Simulation summary

At the r2SCAN + T-matrix and Boltzmann transport level, the copper interstitial (Cu_i) in c-BN (charge +1, no free-carrier scattering, 1e20 defects/cm³) (remark: this method missed its lab check on dopants that give free carriers; the defect's scattering is probably a little low; may not be converged in the phonon mesh) shows a LTC at room temperature with a 20 nm boundary MFP of 50.8 W/m-K, a LTC at room temperature with a 100 nm boundary MFP of 110 W/m-K and a LTC at room temperature with a 1000 nm boundary MFP of 169 W/m-K.
At the r2SCAN + T-matrix and Boltzmann transport level, titanium incorporated on the boron sublattice (Ti_B) in cubic BAs (space group F-43m) (neutral, 1 unpaired electron, Ti relaxed off the site, like an interstitial beside a vacancy) (remark: this method missed its lab check; leaves out scattering by the defect's spin or reorientation; rough, as it's largely extrapolated to long waves; rough, as its electronic state depends on the k-points) shows a phononic thermal conductivity at room temperature with 1 × 10²¹ defects per cubic centimetre of 29.9 W/m-K.